Computed values

Calculations on substitutional B in trigonal Te with DD-RSH-CAM (remark: an unsure finite-size correction; spin-orbit coupling matters here, and is left out; a charge may not be stable; this method missed its lab check) yield a (−/3−) defect level below the bottom of the conduction band of 0.13 eV.

Calculations on H interstitial near the amorphous HfO2/amorphous Al2O3 interface (1.1 Å inside a-Al2O3 from interface 1, coordinated by 1 O (q = +1) or by 1 Al and 1 Hf (q = -1)) with HSE06 (remark: one site in one model; its depth differs with its charge; this method missed its lab check) yield a thermodynamic charge-state transition energy (+1/-1) measured from the valence band top of amorphous HfO2 of 3.68 eV, an E_CBM(a-HfO2) − ε(+1/-1) of 1.87 eV, a thermodynamic charge-state transition energy (+1/-1) measured from the valence band top of amorphous Al2O3 of 3.79 eV and an E_CBM(a-Al2O3) − ε(+1/-1) of 1.65 eV.